Calculated properties

| Formula | System | Functional | Bond length O-N [Å] | Bond length O-Zr (to the surface) [Å] | Height above the adsorbate-free surface's top heavy atom [Å] |
|---|---|---|---|---|---|
| bare, unpassivated (-111) surface of the monoclinic polymorph of ZrO2 | O atom (bonded to N, and to Zr of the surface) of intact adsorbed N2O, coverage = 0.75/nm2 | r²SCAN+rVV10 | 1.19 | 2.54 | 1.3 |